{"compound": "trigonal TiCuSbS4", "space_group": "P3m1, No. 156", "method": "r2SCAN+rVV10", "remark": "the magnetic order is undecided", "maximum local moment m_max [μ_B]": 0.28, "magnetisation μ0M [T]": 0.03, "spin polarization ratio at the Fermi energy (absolute value) [%]": 68, "energy gain of the FM state over the most stable alternative spin configuration [meV per magnetic atom]": 0.0}
{"compound": "(10-1)-oriented monoclinic ScYbNaS3 surface", "space_group": "C2/m, No. 12", "method": "r2SCAN", "work function Φ [eV]": 3.0}
{"compound": "trigonal CoVP2", "space_group": "P-3m1, No. 164", "method": "r2SCAN", "formation energy from the elements [eV atom⁻¹]": -0.7}
{"compound": "La2In3N5", "space_group": "Pmn21", "method": "r2SCAN", "theoretical density [g/cm³]": 6.79, "energy above the lowest-energy combination of other phases [meV atom⁻¹]": 8, "cohesive energy per atom [eV atom⁻¹]": 4.56, "density of states at the Fermi energy [per eV per atom]": 0.01}